Computed values

| Compound | Symmetry | System | Functional | Remark | Initial-state Si 2p core-level binding-energy shift relative to the perfect crystal, averaged over 2 atoms 2.8 Å from the defect center [eV] | Initial-state ΔE_B(Si 2p), defective minus perfect crystal, for a single atom 3.2 Å from the defect centre (lower signed value of 2 site types there) [eV] | Si 2p BE(defective) − BE(pristine), initial state only, single atom, higher-valued of 2 kinds of site at 3.2 Å from the defect centre [eV] | Initial-state Si 2p core-level binding-energy shift relative to the perfect crystal, averaged over 3 atoms 3.8 Å from the defect center [eV] |
|---|---|---|---|---|---|---|---|---|
| 4H-SiC | P6_3mc, no. 186 | Al_Si–Cl_C pair, 4H polytype, charge 0, on the Si site with 4 C at 1.89 to 1.90 Å and the C site with 4 Si at 1.88 to 1.90 Å | r2SCAN meta-GGA | such values missed their lab check; the frozen core may make Si's shifts 10 to 20% too large | 0.98 | -0.62 | -0.13 | 0.00 |